{"formula": "monoclinic Rb₂KInIBr₃", "sg": "Pm", "xc": "HSE", "mean distance from Br to its 6 nearest neighbours [Å]": 3.451, "mean distance from I to its 6 nearest neighbours [Å]": 3.557}
{"formula": "hexagonal V₄GePN₂", "sg": "P6̄m2", "xc": "r²SCAN-L", "volume [Å³ per atom]": 11.4}